Simulation summary

We ran r²SCAN+D3(BJ) on C2H6N4Se2 (P21/c) (at 4.5 GPa) and found that its mean electron mass is 1.80 electron masses.

We ran MACE-MPA-0 (machine-learned potential) on rhombohedral AsClFe<sub>2</sub> (R3m) and found that its bulk modulus is 57 GPa.